First-principles data

Calculations on SrCaNH in R3m, no. 160 with PBEsol on HSE06 bands with spin–orbit coupling yield a 300 K electron mobility averaged over x, y and z of 71.47 cm²/(V s), a μe,ab (300 K) of 73.93 cm²/(V s) and a mobility of electrons parallel to the c axis at T = 300 K of 66.56 cm²/(V s).
Calculations on MgCd2Sn2Te5 in I-4m2 with r²SCAN yield an E_f of -0.40 eV atom⁻¹.
Calculations on Ti3Cu2Zn in P4/mmm (on the lattice of Sc3Cu2Zn) with PBEsol yield a magnetization M of 0.31 μ_B/atom.
With HSE06, we obtain for Sc4S in R-3m (at 2 GPa) (remark: without LO-TO splitting) a top zone-centre optical mode of 353 cm⁻¹.
Calculations on SrRhGa in P4/nmm, no. 129 (+1.5% (001) biaxial strain) with r²SCAN yield a relative change in the (001) interplanar spacing of -1.627 %.
With HSE06, we obtain for kotulskite (PdTe) in P6_3/mmc, no. 194 (uniaxial strain ε = +2.4% along [1-100]) a N(E) within ~0.2 eV of EF of 0.378 states/eV per atom, an elastic strain energy of 1.073 meV/atom and a uniaxial normal stress (compression negative) of 0.838 GPa.
With HISS, we obtain for TaSb4 in C2/c, no. 15 (fixed VSb4 cell) (remark: doubtful: it relaxed to a cell whose proportions differ from the given one's by over 8%) a N(E) within ~0.2 eV of EF of 0.418 states/eV per atom.
With r²SCAN, we obtain for YMgB4 in P6/mmm (2 + 2 superlattice) an E_f of -0.37 eV atom⁻¹.
With HSE06, we obtain for Sc2CuAl3 in Cm, no. 8 a computed band gap Eg of 0.00 eV.
Calculations on Ga2TeSe in R3m, no. 160 with SevenNet-l3i5+D3(BJ) (machine-learned potential) yield a minimum optical phonon frequency ω_min at the Γ point (imaginary modes negative) of 40.79 cm⁻¹.
With PET-MAD-S 1.6 (machine-learned potential), we obtain for Y2ScInN4 in P4/mmm, no. 123 a mean atomic volume of 13.4 Å³ per atom.
With LDA, we obtain for chalcopyrite CdSnAs2 (+3% [110] uniaxial strain, lateral dimensions fixed) (remark: without LO-TO splitting) a top zone-centre optical mode of 218 cm⁻¹.